Simulation summary

formula & space group & method & average volume per atom [A^3/atom] \\
\hline
Sn₃Te₅W & Pc, No. 7 & HSE06+D3 & 28.0 \\
As₂O₉Sr₅ & P2₁, No. 4 & HSE & 17.2 \\
GaNa₂₆Nb₇O₃₂ & P1, No. 1 & r²SCAN & 12.1 \\
Fe₂NiPt & I4/mmm, No. 139 & r²SCAN & 12.6 \\
AlInMgO₆Si & P2₁, No. 4 & r²SCAN & 9.0 \\
AgNb₃ & Pm-3n, No. 223 & r²SCAN & 17.8 \\
In₄K₂NaO₈Rb & R-3m, No. 166 & r2SCANh & 14.1 \\
Cd₄O₅Zn & Cmc2₁, No. 36 & r2SCAN+rVV10 & 12.7 \\